Computed values

| crystal | system | theory | result |
|---|---|---|---|
| TS-2 of the water attack cleaving the Si–Si bond in Si(OH)3-SiH2SiH3, a silicon cluster model, in aqueous solution | 3 further explicit waters, in pure water, associative path; at this point: Si-Si breaks and H transfer | B3LYP-D4/C-PCM | Si-Si distance (bond to the leaving group) 3.008 Å; magnitude of the imaginary frequency 120 cm-1 |
| TS1 along the solution-phase (water) Si-Si bond-cleavage path of SiH(SiH3)2-SiH3, a Si cluster model, by the OH⁻ ion | 1 further explicit water, etchant at 1 mol/L, associative path; at this point: Si-O forms | B3LYP-D4/C-PCM | Si-Si distance (bond to the leaving group) 2.336 Å; magnitude of the imaginary frequency 105 cm-1; Si-O distance (forming bond) 2.256 Å; angle between the forming bond and the bond to the leaving group 81 degrees |
| fourth transition state in the aqueous cleavage of the Si-Si bond of SiF3-SiH2OH (a cluster model of silicon) by HF2⁻ | 3 further explicit waters, etchant at 1 mol/L, associative path; at this point: Si-O forms | B3LYP-D4/C-PCM | Si-Si distance (bond to the leaving group) 5.181 Å; magnitude of the imaginary frequency 74 cm-1; Si-O distance (forming bond) 3.019 Å; angle between the forming bond and the bond to the leaving group 44 degrees |
| first intermediate in the aqueous oxidation of the Si-Si bond of SiF3-SiF3 (a cluster model of silicon) by H2O2 | 3 further explicit waters, etchant at 1 mol/L, multistep oxidation; at this point: adduct | B3LYP-D4/C-PCM | Si-Si distance (bond to the leaving group) 2.315 Å; Si-O distance (new bond) 2.030 Å; angle between the new bond and the bond to the leaving group 89 degrees |
| intermediate in the aqueous oxidation of the Si-Si bond of SiF3-SiH2CH3 (a cluster model of carbon-doped silicon) by H2O2 | 3 further explicit waters, etchant at 1 mol/L, multistep oxidation; at this point: adduct | B3LYP-D4/C-PCM | Si-Si distance (bond to the leaving group) 2.360 Å; Si-O distance (new bond) 1.812 Å; angle between the new bond and the bond to the leaving group 88 degrees |
| second transition state in the aqueous oxidation of the Si-Si bond of Si(NH2)3-SiH3 (a cluster model of silicon-rich nitride) by peracetic acid | 3 further explicit waters, etchant at 1 mol/L, multistep oxidation; at this point: 2 Si-O bonds form, Si-Si breaks and O-O breaks | B3LYP-D4/C-PCM | Si-Si distance (bond to the leaving group) 2.446 Å; magnitude of the imaginary frequency 457 cm-1; Si-O distance (forming bond) 2.866 Å; angle between the forming bond and the bond to the leaving group 100 degrees |
| third intermediate in the aqueous oxidation of the Si-Si bond of Si(SiH3)F2-SiH3 (a cluster model of silicon) by HO2⁻ | 1 further explicit water, etchant at 1 mol/L, multistep oxidation; at this point: adduct | B3LYP-D4/C-PCM | Si-Si distance (bond to the leaving group) 2.369 Å; Si-O distance (new bond) 1.813 Å; angle between the new bond and the bond to the leaving group 86 degrees |
| the first intermediate in the aqueous cleavage of the Si-Si bond of SiH2(SiH3)-SiH3 (a cluster model of silicon) by F⁻ | 6 further explicit waters, etchant at 1 mol/L, associative path; at this point: adduct | B3LYP-D4/C-PCM | Si-Si distance (bond to the leaving group) 2.439 Å; Si-F distance (new bond) 1.999 Å; angle between the new bond and the bond to the leaving group 177 degrees |
| first transition state in the aqueous oxidation of the Si-Si bond of SiF3-SiF3 (a cluster model of silicon) by peracetic acid | 3 further explicit waters, etchant at 1 mol/L, multistep oxidation; at this point: Si-O forms | B3LYP-D4/C-PCM | Si-Si distance (bond to the leaving group) 2.302 Å; magnitude of the imaginary frequency 124 cm-1 |
| first transition state in the aqueous oxidation of the Si-Si bond of SiF3-SiH3 (a cluster model of silicon) by H2O2 with NH3 | 3 further explicit waters, etchant at 1 mol/L, its parts already together, multistep oxidation; at this point: Si-O forms | B3LYP-D4/C-PCM | Si-Si distance (bond to the leaving group) 2.339 Å; magnitude of the imaginary frequency 105 cm-1; Si-O distance (forming bond) 2.263 Å; angle between the forming bond and the bond to the leaving group 80 degrees |
| second transition state in the aqueous cleavage of the Si-Si bond of SiHF2-SiH3 (a cluster model of silicon) by OH⁻ with N(CH3)4⁺ | 3 further explicit waters, etchant at 1 mol/L, its parts already together, associative path; at this point: Si-Si breaks and H transfer | B3LYP-D4/C-PCM | Si-Si distance (bond to the leaving group) 3.292 Å; magnitude of the imaginary frequency 126 cm-1 |
| the third transition state in the aqueous cleavage of the Si-Si bond of SiH(SiH3)2-SiH3 (a cluster model of silicon) by HF2⁻ | 2 further explicit waters, etchant at 1 mol/L, associative path; at this point: H transfer | B3LYP-D4/C-PCM | Si-Si distance (bond to the leaving group) 3.684 Å; magnitude of the imaginary frequency 486 cm-1 |
| the second intermediate in the aqueous oxidation of the Si-Si bond of SiHF2-SiH3 (a cluster model of silicon) by ClO⁻ | 3 further explicit waters, etchant at 1 mol/L, multistep oxidation; at this point: adduct | B3LYP-D4/C-PCM | Si-Si distance (bond to the leaving group) 2.374 Å; Si-O distance (new bond) 1.816 Å; angle between the new bond and the bond to the leaving group 84 degrees |
| first intermediate in the aqueous cleavage of the Si-Si bond of SiF3-Si(GeH3)3 (a cluster model of SiGe) by OH⁻ | 3 further explicit waters, etchant at 1 mol/L, associative path; at this point: adduct | B3LYP-D4/C-PCM | Si-Si distance (bond to the leaving group) 2.351 Å; Si-O distance (new bond) 1.673 Å; angle between the new bond and the bond to the leaving group 122 degrees |
| second intermediate in the aqueous cleavage of the Si-Si bond of SiH(OSiH3)(SiH3)-SiH3 (a cluster model of silicon's native oxide) by HF2⁻ with NH4⁺ | 3 further explicit waters, etchant at 1 mol/L, its parts already together, associative path; at this point: with the bond broken and a new group on the center | B3LYP-D4/C-PCM | Si-Si distance (bond to the leaving group) 4.076 Å; Si-F distance (new bond) 1.637 Å; angle between the new bond and the bond to the leaving group 86 degrees |
| second transition state in the aqueous oxidation of the Si-Si bond of Si(SiH3)3-SiH3 (a cluster model of silicon) by H2O2 with NH3 | 3 further explicit waters, etchant at 1 mol/L, its parts already together, multistep oxidation; at this point: Si-O forms, Si-Si breaks and O-O breaks | B3LYP-D4/C-PCM | Si-Si distance (bond to the leaving group) 2.470 Å; magnitude of the imaginary frequency 480 cm-1; Si-O distance (forming bond) 2.539 Å; angle between the forming bond and the bond to the leaving group 42 degrees |
| third transition state in the aqueous cleavage of the Si-Si bond of Si(NH2)3-SiH3 (a cluster model of silicon-rich nitride) by F⁻ | 3 further explicit waters, etchant at 1 mol/L, associative path; at this point: H transfer | B3LYP-D4/C-PCM | Si-Si distance (bond to the leaving group) 4.729 Å; magnitude of the imaginary frequency 1405 cm-1 |
| fourth transition state in the aqueous cleavage of the Si-Si bond of SiF3-SiF3 (a cluster model of silicon) by F⁻ | 3 further explicit waters, etchant at 1 mol/L, associative path; at this point: H transfer | B3LYP-D4/C-PCM | Si-Si distance (bond to the leaving group) 6.044 Å; magnitude of the imaginary frequency 451 cm-1 |
| second saddle point on the aqueous H2O2 oxidation pathway of the Si-Si bond of SiF3-SiH2SiH3, a silicon cluster model | 3 further explicit waters, etchant at 1 mol/L, multistep oxidation; at this point: H transfer | B3LYP-D4/C-PCM | Si-Si distance (bond to the leaving group) 2.343 Å; magnitude of the imaginary frequency 411 cm-1 |
| third intermediate in the aqueous cleavage of the Si-Si bond of SiH3-SiH3 (a cluster model of silicon) by F⁻ | 1 further explicit water, etchant at 1 mol/L, associative path; at this point: with the bond broken and a new group on the center | B3LYP-D4/C-PCM | Si-Si distance (bond to the leaving group) 4.506 Å |
| second transition state in the aqueous oxidation of the Si-Si bond of SiH(OSiH3)(SiH3)-SiH3 (a cluster model of silicon's native oxide) by peracetic acid with HF | 3 further explicit waters, etchant at 1 mol/L, its parts already together, multistep oxidation; at this point: Si-O forms, Si-Si breaks, O-O breaks and H transfer | B3LYP-D4/C-PCM | Si-Si distance (bond to the leaving group) 2.414 Å; magnitude of the imaginary frequency 401 cm-1 |
| reactant complex of the gas-phase reaction Ru(cymene) + Si(OH)3(Si(OH)3) → Ru(Si(OH)3)2(cymene) | triplet; second reactant: a molecular model of an oxygen vacancy, which is an Si-Si bond; surface modeled: silica; cymene: p-cymene | ωB97X-D3(BJ) | Si-Si distance (bond that the reaction breaks) 2.32 Å; Si-Si Mayer bond order (bond that the reaction breaks) 0.87; Ru-Si distance (shorter bond that the reaction forms) 3.01 Å; Ru-Si Mayer bond order (shorter bond that the reaction forms) 0.09; Ru-Si distance (longer bond that the reaction forms) 3.52 Å; Ru-Si Mayer bond order (longer bond that the reaction forms) 0.05 |
| fourth intermediate in the aqueous cleavage of the Si-Si bond of SiF3-Si(SiH3)(GeH3)2 (a cluster model of SiGe) by HF2⁻ | 3 further explicit waters, etchant at 1 mol/L, associative path; at this point: with the bond broken and a new group on the center | B3LYP-D4/C-PCM | Si-Si distance (bond to the leaving group) 4.509 Å; Si-O distance (new bond) 1.893 Å; angle between the new bond and the bond to the leaving group 38 degrees |
| second transition state in the aqueous oxidation of the Si-Si bond of SiF2-Si on an edge of a ten-atom cage cut from silicon and capped with H, as on a (100) face (a cluster model of silicon) by H2O2 with HCl | 3 further explicit waters, etchant at 1 mol/L, its parts already together, multistep oxidation; at this point: 2 Si-O bonds form, Si-Si breaks, O-O breaks and H transfer | B3LYP-D4/C-PCM | Si-Si distance (bond to the leaving group) 2.425 Å; magnitude of the imaginary frequency 388 cm-1; Si-O distance (forming bond) 2.858 Å; angle between the forming bond and the bond to the leaving group 105 degrees |